## tetragonal NaYAgIn (No. 99)
PET-OMat-S (machine-learned potential) results
Voigt–Reuss–Hill shear modulus: 11.63 GPa
E_VRH: 29.02 GPa
elastic stiffness c11: 45.34 GPa
elastic stiffness c12: 24.78 GPa
elastic stiffness c13: 20.66 GPa
elastic stiffness c33: 15.18 GPa

## monoclinic In2Ga2N3As (No. 8)
PET-OMAD-S (machine-learned potential) results
Voigt–Reuss–Hill shear modulus: 39.17 GPa
E_VRH: 104.3 GPa
largest normal-mode wavenumber at the simulation cell's Brillouin-zone center: 508.3 cm⁻¹
mixing enthalpy with respect to Cm In4N3As and Cm Ga4N3As: 87.16 meV per atom
ν_VRH: 0.331
empirically predicted hardness H_V: 5.915 GPa

## monoclinic MgCdCl4 (No. 12)
MACE-MPA-0+D3(BJ) (machine-learned potential) results
Voigt–Reuss–Hill shear modulus: 14.46 GPa
E_VRH: 36.43 GPa
ν_VRH: 0.259

## monoclinic Hg5SeTe4 (No. 8)
MACE-MPA-0 (machine-learned potential) results
Voigt–Reuss–Hill shear modulus: 14.15 GPa
E_VRH: 37.69 GPa
ν_VRH: 0.332
v_L (polycrystal): 2.760 km s⁻¹
transverse acoustic velocity v_T in polycrystalline form: 1.385 km s⁻¹
Debye temperature from elastic constants: 140.3 K